DFT results

Calculations on interstitial oxygen close to the interface of o-Hf₀.₅Zr₀.₅O₂(100) with amorphous Al₂O₃ (0.6 Å into the orthorhombic Hf0.5Zr0.5O2 from interface 1, bonded to 1 Al + 1 Hf + 1 O + 1 Zr at charge +2, bonded to 1 Al + 1 Hf + 1 Zr at charge -2) with HSE06 (remark: one site in one model; shallow levels aren't counted; the defect moves or rebonds away from this site) yield a stable charge with the Fermi level at the VBM of orthorhombic Hf0.5Zr0.5O2 of 2 e and a stable charge with the Fermi level at the CBM of orthorhombic Hf0.5Zr0.5O2 of -2 e.